Q: What does DFT-r2SCAN give for cleavage along a (001) plane doped with Ti at Mo sites in MoSi2 (molybdenum silicide) [I4/mmm] (C11b-type structure, Ti coverage 2.44 nm⁻² (1 per 4 in-plane primitive cells), neutral supercell, cut across a 1.33 Å interplanar gap, both faces Si-terminated) (remark: not checked against measurements)?
A: The rigid ΔW_sep per Ti atom (doped minus pure crystal) is -0.50 eV, the maximum traction under rigid separation is 33.8 GPa and the change in peak cohesive stress (σ_max − σ_max,pure)/σ_max,pure is -4.4 %.